DFT results

r2SCAN meta-GGA gives monoclinic TiTa2CN2 in No. 6 a computed bandgap energy of 0.0 eV. DFT (PBEsol) gives monoclinic PdNiPt2Ge2Si2 in No. 6 (2/2 SL) a density of states within about 0.4 eV of the Fermi energy of 0.283 states/eV per atom. SevenNet-l3i5 (machine-learned potential) predicts that trigonal YLaGd2O6 in No. 156 (1/1 SL) has an elastic stiffness c44 of 63.28 GPa, a ν (Hill average) of 0.378, a polycrystalline longitudinal elastic wave velocity vl of 4.925 km/s, a polycrystalline transverse sound velocity of 2.184 km/s and a θD from elastic constants of 298.4 K. DFT (PBEsol) gives tetragonal SnIn in No. 123 (1/1 SL) a computed bandgap energy of 0.0 eV. Measurements on SnIn (phase not stated) find a band gap of 0 eV (a metal, no gap). DFT-LDA predicts that an isolated sheet of GaIn2Se4 (bilayer, one layer rotated by 180°, Se directly above Se) (remark: doubtful) has a WF of 4.5 eV. RPBE predicts that Fe2MnCoB4 in Pm (1 + 1 superlattice) has a net magnetization of 0.5 Bohr magnetons per atom. DFT (PBEsol) gives Ti5Nb in Cm (remark: doubtful: it includes the strain energy of another functional's geometry) a formation energy from the elements of 0.1 eV atom⁻¹. r2SCAN meta-GGA predicts that trigonal NbTaN2 in No. 164 has a density of states within about 0.4 eV of the Fermi energy of 0.164 states/eV per atom. DFT (PBEsol) gives BaSrMnWO6 in F-43m (1 + 1 superlattice) a ρ_calc of 7.072 g/cc, an average nearest-neighbour interatomic distance of 2.134 Å, an a-axis length of 8.071 Å, an average nearest-neighbor distance around Ba (CN = 12) of 2.855 Å and an average nearest-neighbor distance around Sr (CN = 12) of 2.855 Å. DFT (PBE) gives rock-salt CsBr in No. 225 a largest normal-mode wavenumber at the simulation cell's Brillouin-zone center of 63.66 cm^-1. DFT-LDA gives a sheet of ZrS2 (two layers, turned 180°, S over S) an electron affinity of 5.8 eV. DFT (PBEsol) gives an isolated sheet of SnS2 (parallel-stacked bilayer, S on top of S) a computed bandgap energy of 1.4 eV. r2SCAN meta-GGA gives tetragonal La2MgO4 in No. 139 an a-axis length of 3.888 Å, a unit-cell edge length c of 12.52 Å, a ρ_calc of 6.426 g/cc, an average nearest-neighbour interatomic distance of 2.132 Å and an average nearest-neighbor distance around La (CN = 9) of 2.653 Å. DFT (PBE) predicts that Ta4MoWCo2 in P4/mmm (1 + 1 superlattice) has a net magnetization of 0.3 Bohr magnetons per atom. PBE+D3(BJ) predicts that a sheet of CdF2 (two layers, parallel, F over a deeper F) has an interlayer binding energy Eb of the two sheets of 0.198 J m⁻². rigid-ion Morse (force field) gives monoclinic SnGeSi2O8 in No. 6 (1/1 SL) a largest normal-mode wavenumber at the simulation cell's Brillouin-zone center of 968.7 cm^-1. DFT (PBE) predicts that rhombohedral ZnHgSeS in No. 160 (2/2 SL) has a V/N of 25 Å³ per atom. PBE+D3(BJ) predicts that an isolated sheet of HfSe2 (2L, θ = 180°, Se aligned over a deeper Se atom) (remark: doubtful) has an ionization energy of 5.4 eV. DFT (PBEsol) gives monoclinic PbSnSTe in No. 6 (1/1 SL) (remark: doubtful) a mh* (harmonic average over directions) of 0.141 m_0. DFT (PBE) predicts that monoclinic Al2VTaSc2As2 in No. 6 (1/1 SL) has a density of states within about 0.4 eV of the Fermi energy of 0.469 states/eV per atom. vdW-DF predicts that Mo4S3Se4Te in P3m1 (remark: doubtful: it includes the strain energy of another functional's geometry) has a formation energy from the elements of -0.7 eV atom⁻¹. DFT (PBEsol) gives orthorhombic Bi8AuPd in No. 21 a density of states within about 0.4 eV of the Fermi energy of 0.534 states/eV per atom. DFT-LDA gives rhombohedral PbSiGe2 in No. 160 a density of states within about 0.4 eV of the Fermi energy of 0.152 states/eV per atom. HSEsol predicts that an isolated sheet of GaInSe2 (bilayer, one layer rotated by 180°, Se directly above In) has a computed bandgap energy of 1.8 eV.